Computed values

Ga₃PAsSb [No. 44], (100) slab, 6.2 Å film / PBE / surface energy: 0.57 J/m2
K₂PdC₂ [No. 164], (11-20) slab, 5.2 Å film / PET-OMat-S (machine-learned potential) / surface energy: 0.24 J/m2